{"formula": "zinc-blende GaP", "sg": "F-43m", "case": "Mg on Ga's site next to Zn on Ga's site, charge -1, spin 1/2, about Cs symmetry, nucleus: P with 4 Ga at 2.36 to 2.37 Å, 7.54 Å from the atom with the most spin", "xc": "DD-PBE0 on HSE06 geometries", "remark": "probably depends on the cell's size; the isotropic part lacks core polarization", "isotropic ³¹P hyperfine coupling a [MHz]": 11.2, "axial ³¹P hyperfine coupling b (A∥ = a + 2b) [MHz]": 12.7}